DFT results

At the r²SCAN level, Fe2Co13 (P-1) shows a rigidity modulus of 81 GPa and a modulus of elasticity in tension of 214 GPa.
According to r²SCAN, Nb4O5 (P42/nmc) has a rigidity modulus of 127 GPa and a modulus of elasticity in tension of 325 GPa.
At the PBEsol level, Mo2GaC MAX phase (P63/mmc) shows a rigidity modulus of 105 GPa and a modulus of elasticity in tension of 269 GPa.
At the r²SCAN level, monoclinic Zr$_{2}$TiC$_{2}$ (C2/m) shows a rigidity modulus of 110 GPa and a modulus of elasticity in tension of 269 GPa.
According to r²SCAN+U, α-Co2P2O7 (P21/c) has a rigidity modulus of 56 GPa and a modulus of elasticity in tension of 146 GPa.
According to r²SCAN, cubic Fe$_{13}$Pt$_{3}$ (Pm$\bar{3}$m) has a rigidity modulus of 75 GPa and a modulus of elasticity in tension of 200 GPa.
At the r²SCAN level, tetragonal AcTaO$_{4}$ (I4$_{1}$/a) shows a rigidity modulus of 32 GPa and a modulus of elasticity in tension of 88 GPa.
At the r²SCAN+rVV10 level, tetragonal Al$_{2}$BiP (I$\bar{4}$2d) shows a rigidity modulus of 37 GPa and a modulus of elasticity in tension of 94 GPa.
According to r²SCAN, orthorhombic Pd$_{9}$Si$_{2}$ (Pnma) has a rigidity modulus of 39 GPa and a modulus of elasticity in tension of 110 GPa.
At the r²SCAN level, tetragonal Mo$_{3}$B$_{2}$ (P4/mbm) shows a rigidity modulus of 186 GPa and a modulus of elasticity in tension of 467 GPa.
At the r²SCAN level, tetragonal dicobalt boride (Co$_{2}$B) (I4/mcm) shows a rigidity modulus of 134 GPa and a modulus of elasticity in tension of 346 GPa.
According to r²SCAN, full-Heusler Fe$_{2}$VAl has a rigidity modulus of 164 GPa and a modulus of elasticity in tension of 401 GPa.
At the r²SCAN+rVV10 level, IrIn5 (Pmma) shows a rigidity modulus of 28.4 GPa and a modulus of elasticity in tension of 76 GPa.
At the r²SCAN level, monoclinic Ti$_{4}$Ge$_{3}$Si (P2$_{1}$/m) shows a rigidity modulus of 85 GPa and a modulus of elasticity in tension of 211 GPa.
According to r²SCAN, trigonal Fe$_{2}$Co$_{3}$Si (P$\bar{3}$m1) has a rigidity modulus of 122 GPa and a modulus of elasticity in tension of 307 GPa.
According to r²SCAN+rVV10, triclinic Sr$_{2}$Cu(HSeO$_{3}$)$_{2}$(SeO$_{3}$)$_{2}$ (P$\bar{1}$) has a rigidity modulus of 23 GPa and a modulus of elasticity in tension of 58 GPa.